First-principles data

With r2SCAN on HSE06 geometries, we obtain for the (Hf_{Si}–C_{Si}) defect complex in β-Si3N4 (charge -1, spin 1/2, about Cs symmetry, nucleus: N with 1 C at 1.38 Å, 1 Si at 1.69 Å and 1 Hf at 2.03 Å, 1.38 Å from the atom with the most spin) (remark: in a test radical the isotropic part was over 25% off the all-electron value) an isotropic ¹⁴N hyperfine coupling a of -3.63 MHz and an axial ¹⁴N hyperfine coupling b (A∥ = a + 2b) of 1.56 MHz. Calculations on the point defect Sb_{Ga} in ZB GaAs (total spin moment of 1 μB in the +1 charge state and 0 μB in the 0 charge state) with r2SCAN + one-dimensional multiphonon theory with HSE06 coupling (remark: such values missed their lab check badly, and real capture can be far faster) yield a direct multiphonon capture cross-section at 300 K (electron capture at charge +1) of 7.1e-14 cm². Calculations on a Ta atom (in C8H20N2OTa; bonded to 2 N and O, and to 2 O of the surface) of the adsorbed product of the step O-Ta(NtBu)(NEt2)2* + H2O → O-Ta(NtBu)(NEt2)(OH)* + HNEt2 (earlier: Ta(NtBu)(NEt2)3 binds at O-H and loses NEt2 as HNEt2) on hydroxylated monoclinic HfO2(-111), with 2.3 terminal OH and 2.3 bridging OH per nm² (coverage 0.76 per nm²) with PBEsol ΔSCF on r2SCAN+rVV10 geometries (remark: not checked against measurements; the product may have lower forms; less sure for a transition metal in a compound) yield a core-level Ta 4f7/2 binding-energy shift (relative to Ta bonded to 4 N in gaseous Ta(NtBu)(NEt2)3) of 1.33 eV. Calculations on interstitial O near the interface of amorphous SiO2 on amorphous InGaZnO4 (model 2) (5.2 Å from interface 2 in a-InGaZnO4, bonded to 1 O for q = +2 and to 1 Si + 2 Zn for q = -2) with DFT-HSE06 (remark: one site in one model; the glass itself may hold the carrier; its depth differs with its charge; this method missed its lab check) yield a transition level above valence band of amorphous InGaZnO4 (+2/+1) of 0.65 eV, a transition level below conduction band of amorphous InGaZnO4 (+2/+1) of 1.98 eV, a transition level above valence band of amorphous SiO2 (+2/+1) of 1.39 eV and a transition level below conduction band of amorphous SiO2 (+2/+1) of 6.08 eV.